HSE06 on r2SCAN geometries gives an O atom (bonded to 2 In and 2 Zn; 3.81 Å from the defect) at an O vacancy (charge +2; the missing O was bonded to 2 Ga and 1 Zn; nearest metals Ga at 1.8 Å, Zn at 2.0 Å, Ga at 2.1 Å, Ga at 3.3 Å and Ga at 3.7 Å) in amorphous InGaZnO4 of low density (5.53 g/cm³) (remark: such values missed their lab check; a learned potential made the glass) an electric quadrupole coupling constant C_Q of the O-17 nucleus of -1.79 MHz.